DFT results

bare silicon (001) surface with a 2×1 reconstruction, band of the As-H stretch of AsH2 bonded to Si (the higher in wavenumber of 2 such; one mode per cell) at the reacting site after the step AsH3(g) → AsH2* + H* (at neighbouring atoms of two dimers in one row (bare Si and bare Ge)), 2.4 nm² cell
functional: r2SCAN+rVV10
remark: not checked against measurements; this method's intensities are noisy on Si and Ge, and weak ones by twofold or more; the product may have lower forms
IR intensity per cell with the field normal to the surface: 4.3 km/mol

α-cristobalite SiO2(101) with 4.9 single silanols per nm², reaction O-H* + NbF5 → O-NbF4* + HF (first ligand exchange), 1.63 nm² cell
functional: transition-state theory on HSE06-D3(BJ)//r2SCAN+rVV10
remark: r2SCAN+rVV10 missed its lab check on barriers; the products lie above the transition state
log10 reaction rate (s⁻¹ per free site, from the gas, 1 Torr, 300 °C): 4.2
log10 reaction rate (s⁻¹ per free site, from the gas, 1 Torr, 400 °C): 3.6
log10(k/s⁻¹) from the adsorbed state at 100 °C: 3.3
log10(k/s⁻¹) from the adsorbed state at 200 °C: 5.1
log10(k/s⁻¹) from the adsorbed state at 300 °C: 6.3
log10(k/s⁻¹) from the adsorbed state at 400 °C: 7.1

CH3C(CH)CH3* → CH3C(C)CH3* + H* on W(110)
functional: optB88-vdW//rev-vdW-DF2
remark: not checked against measurements
energy change of the surface reaction, each species adsorbed on its own: -0.52 eV

a-Al2O3 with a surface OH coverage of 7.2 per nm², MoCl5 adsorbed on a full inhibitor layer of (dimethylamino)trimethylsilane (bound by SiMe3(NMe2) + H* → SiC3H9* + C2H7N; 2.7 per nm²), 1.11 nm² cell, gas at 10 Pa
functional: transition-state theory on HSE06-D3(BJ)//r2SCAN+rVV10
remark: not checked against measurements; one patch of a glass that a learned potential made; the slab has a lower form; with estimated vibrations
log10 of the equilibrium site occupancy (fraction of sites) by the intact molecule at 400 °C, neglecting reactions: -7.3